Computed values

crystal	space group	system	method	result
ZrSn2Se6	No. 164	-	r2SCAN+D3(BJ)	volume 26.0 Å³ per atom
MgTe	No. 194	under an applied pressure of 4 GPa	DFT-r2SCAN	onset of strong absorption (10 per μm) 3.818 eV; reflectance at 589 nm 20.28 %; refractive index at 589 nm 2.639; extinction coefficient at 589 nm 0.002; refractive index at 193 nm 1.962; extinction coefficient at 193 nm 2.592
Y3CoInS7	No. 173	-	DFT-PBEsol	largest spin moment on one atom 0.789 μB
ZrGe2Si3N8	Pm	-	DFT-PBEsol	volume 12.1 Å³ per atom